{"compound": "kesterite Cu2ZnSnS4", "method": "PBEsol+U+SOC", "remark": "doubtful: it includes the strain energy of another functional's geometry", "relative total energy (Pmn21 phase taken as zero) [meV/atom]": -8.50}
{"compound": "orthorhombic HfTi3Si4", "space_group": "Pmm2, no. 25", "method": "LDA", "calculated VBM–CBM gap [eV]": 0.00}
{"compound": "AsSbSeTe2", "system": "sheet", "method": "revPBE", "remark": "doubtful", "conduction band minimum below the vacuum level [eV]": 4.21}
{"compound": "orthorhombic HfZrSn2O8", "space_group": "Pmmm, no. 47", "method": "MACE-MPA-0 (machine-learned potential)", "Hill-averaged shear modulus GH [GPa]": 85.40, "Hill Young's modulus EH [GPa]": 223.2}
{"compound": "monoclinic NaSb", "space_group": "P21/c, no. 14", "system": "+3% uniaxial strain along [100], other dimensions held", "method": "PBE", "mean NN distance [angstrom]": 3.091, "d_min(Sb–first shell) [angstrom]": 2.900, "maximum first-shell bond length around antimony [angstrom]": 3.479}
{"compound": "cubic LiMg2Ge", "space_group": "Fm-3m, no. 225", "method": "r2SCAN", "near-Fermi-level density of states (DOS, window half-width ≈ 0.2 eV) [states/eV per atom]": 0.452, "⟨vF⟩ [10⁵ m/s]": 8.190}
{"compound": "cubic NaHg3", "space_group": "Pm-3m, no. 221", "method": "PBEsol", "length of lattice vector a [angstrom]": 4.530, "crystallographic density Dx [g/cm³]": 11.16, "mean NN distance [angstrom]": 3.203}
{"compound": "cubic TiNbC2", "space_group": "Fd-3m, no. 227", "method": "PET-OMat-S (machine-learned potential)", "atomic volume [A^3/atom]": 10.8}
{"compound": "orthorhombic HfTiSi4", "space_group": "Amm2, no. 38", "system": "+1.5% biaxial strain in the (001) plane", "method": "PW91", "atomic volume [A^3/atom]": 15.8}
{"compound": "rhombohedral ScAlN2", "space_group": "R-3m, no. 166", "system": "+2% biaxial strain in the (11-20) plane", "method": "TPSS", "remark": "doubtful", "CBM effective mass [m_0]": 0.38}
{"compound": "tetragonal PbSnO2", "space_group": "P4mm, no. 99", "method": "LDA", "atomic volume [A^3/atom]": 17.5}
{"compound": "AlB5As6", "space_group": "Amm2", "method": "PBE+D3(BJ)", "formation enthalpy [eV/atom]": 0.51}
{"compound": "trigonal In4TeSeS2", "space_group": "P3m1, no. 156", "method": "PET-MAD-S 1.6+D3(BJ) (machine-learned potential)", "lowest optical phonon frequency at Γ (imaginary shown as negative) [1/cm]": 19.93}
{"compound": "rhombohedral Ta4NbC5", "space_group": "R-3m, no. 166", "system": "-3% uniaxial strain along [0001], other dimensions held", "method": "PBE", "mean NN distance [angstrom]": 2.214, "d_min(Ta–first shell) [angstrom]": 2.208, "maximum first-shell bond length around tantalum [angstrom]": 2.220}
{"compound": "monoclinic SiGe", "space_group": "C2/c, no. 15", "system": "at 0.5 GPa", "method": "MS2", "remark": "doubtful", "CBM effective mass [m_0]": 0.26}
{"compound": "tetragonal Sr2NbPbO6", "space_group": "P4/mmm, no. 123", "method": "MACE-MPA-0 (machine-learned potential)", "elastic stiffness constant C44 [GPa]": 37.65, "Poisson's ratio (Hill)": 0.304, "polycrystalline longitudinal elastic wave velocity vl [km/s]": 5.470, "polycrystalline shear wave velocity [km/s]": 2.902, "Debye characteristic temperature from elastic data [K]": 387.2}
{"compound": "monoclinic WMo2", "space_group": "C2/m, no. 12", "system": "+2% biaxial strain in the (001) plane", "method": "WC", "near-Fermi-level density of states (DOS, window half-width ≈ 0.2 eV) [states/eV per atom]": 0.557}
{"compound": "W2S3Se", "system": "two-dimensional (2D) nanosheet", "method": "PBEsol", "remark": "doubtful", "VBM depth below vacuum [eV]": 5.35}
{"compound": "monoclinic Li2AsPS6", "space_group": "Cm, no. 8", "system": "+1% biaxial strain in the (100) plane", "method": "PBE", "atomic volume [A^3/atom]": 22.9}
{"compound": "ZrSnGe4Si2O16", "space_group": "Cm", "method": "PBEsol", "atomic volume [A^3/atom]": 9.8}
{"compound": "monoclinic SiGe5N8", "space_group": "Pm, no. 6", "method": "r2SCAN", "atomic volume [A^3/atom]": 12.0}
{"compound": "In2Te3", "system": "two-dimensional (2D) nanosheet", "method": "GLLB-SC", "calculated lowest direct band-gap energy E_dir [eV]": 1.384}
{"compound": "monoclinic Mo4SSe7", "space_group": "Pm, no. 6", "system": "-1.2% uniaxial strain along [100]", "method": "PBE+D3(BJ)", "length of lattice vector a [angstrom]": 5.575, "b-axis length [angstrom]": 3.268, "c-axis lattice parameter [angstrom]": 12.67, "crystallographic density Dx [g/cm³]": 6.968, "mean NN distance [angstrom]": 2.486, "d_min(Se–first shell) [angstrom]": 2.512}
{"compound": "Ti5CN4", "space_group": "Immm", "system": "-2.4% uniaxial strain along [001]", "method": "PBE", "length of lattice vector a [angstrom]": 3.039, "b-axis length [angstrom]": 4.275, "c-axis lattice parameter [angstrom]": 14.74, "crystallographic density Dx [g/cm³]": 5.332, "mean NN distance [angstrom]": 2.110, "d_min(N–first shell) [angstrom]": 2.107}